Computed values

Formula & Case & Theory & Remark & Ge 3d5/2 XPS binding energy referred to the vacuum level of the surface before adsorption and calibrated to a single measured peak [eV] & ΔBE(Ge 3d5/2) vs. the substrate peak [eV] \\
\hline
clean Ge(100)-p(2×2) surface with asymmetric dimers & surface Ge atom (bonded to 3 Ge, and to Si of the adsorbate; 0.4 Å below the adsorbate-free surface's top heavy atom; one of 2 alike) beside reacted Si2H6 (split into 2 × SiH3 (on Ge)), coverage = 0.78/nm2 & HSE06 ΔSCF on r2SCAN+rVV10 geometries & its lab check passed, but had no case like this; a 3p hole stands in for the 3d one; other products may be lower & 33.71 & -0.11 \\